Compound & System & Functional & Remark & E$_{TS}$(covered) − E$_{TS}$(clean), both relative to the gas phase [eV] \\
\hline
the reaction RuO(EtCp)* → Ru(EtCp)* + O* on Ru(10-15) precovered with 11.8 O per nm² & 1.35 nm² cell & RPBE//rev-vdW-DF2 & the layer rearranges into a higher form than its reference, and a lower one may exist; the search may have missed a lower arrangement of the layer; it binds differently on the clean surface & 3.56 \\
the reaction MoOCl4* → MoOCl3* + Cl* on Mo(321) precovered with 7.2 Cl per nm² & 1.11 nm² cell & rev-vdW-DF2 & this method missed its lab check on clean surfaces' barriers; the saddle has no imaginary mode on a rigid slab; the layer rearranges into a higher form than its reference, and a lower one may exist & 4.08 \\